DFT results

Formula, Symmetry, Functional, Remark, Result
Ca2AlVO6, R-3, HSE06, -, calculated Eg (direct) 2.93 eV
HoCuS2, Pnma, r²SCAN, -, electronic dielectric constant 7.17; min. optical phonon freq. (Γ point) 35 cm⁻¹; highest zone-centre phonon wavenumber with the longitudinal-optical (LO) correction 371 cm⁻¹; mean polar phonon frequency 162 cm⁻¹
Y-Au-Sn compound YAuSn, P63mc, r²SCAN, -, rms Fermi velocity 4.14 10⁵ m/s
K2Ge2Si2O7, P-3m1, the Bethe-Salpeter equation (on r2SCAN's bands), -, BSE-calculated electron–hole binding energy of the lowest-lying spin-singlet exciton 0.955 eV; energy of the first bright exciton relative to the lowest singlet exciton 0.000 meV; energy difference ΔE between the first non-dark singlet state and the lowest singlet state 0.000 meV; total oscillator strength of the first bright excitonic transition 7.78 per nm³; first bright exciton's oscillator strength in its most strongly absorbed polarisation 11.7 per nm³; singlet–triplet exchange splitting of the lowest exciton 890.2 meV
ZrOS, P213, r²SCAN, -, "largest squared coupling factor of the longitudinal thickness mode 1.3 %; piezoelectric charge coefficient d33 along the direction of its maximum 5.4 pC/N; maximum longitudinal piezoelectric constant e33 0.66 C/m2; largest thin-film transverse piezoelectric coefficient e31,f 0.67 C/m2; maximum longitudinal piezoelectric voltage coefficient 34.8 mV m/N; highest thin-film figure of merit for energy harvesting (e31,f²/ε) 3.0 GPa"
PbWO4 (lead tungsten oxide), Cc, "a calculation of effective masses (r2SCAN on HSE06's structure, without spin-orbit coupling)", or more, largest principal value of the conduction-band effective mass tensor 50 mₑ
H4F7N, P1, optB86b-vdW, -, theoretical density 1.76 g/cm³; decomposition energy ΔEd (compound minus competing phases) 10 meV per atom
ZrFeP (zirconium iron phosphide), Pnma, r²SCAN, -, formation enthalpy -1.02 eV atom⁻¹